compound, space group, case, method, IP [eV]
Cd2HgMgS4, "I-42m, tetragonal", "(101) face, outermost layer half a layer of Hg, subsurface S, from the bulk band edges", r2SCAN+rVV10, 6.73
Sr2AgAs2O8, "C2/m, monoclinic", "(010) face, outermost layer half a layer of O, subsurface Sr2AgAs2O4, from the bulk band edges", DFT-r2SCAN, 6.82
Hf2N2S, "P-3m1, trigonal", "(10-10) face, outermost layer half a layer of S, subsurface HfN, from the bulk band edges", DFT-r2SCAN, 5.80
SnAg2GeS4, "Pmn21, orthorhombic", "(010) face, outermost layer 2 S, subsurface 2 Ag, from the bulk band edges", DFT-r2SCAN, 5.67
barium metatantalate (BaTa2O6), "Pbam, orthorhombic", "(010) face, outermost layer half a layer of Ba, subsurface O, from the bulk band edges", DFT-r2SCAN, 5.95
SrV2O10P2, "Fdd2, orthorhombic", "(010) face, outermost layer V, subsurface 2 O, from the bulk band edges", DFT-HSE06, 8.80
CaTaO2N, Pmc21, "(100) surface, ending in CaO over N, from the bulk band edges", DFT-r2SCAN, 3.03
strontium dioxide (SrO2), "I4/mmm, tetragonal", "(001) face, outermost layer O, subsurface Sr, from the bulk band edges", DFT-r2SCAN, 5.04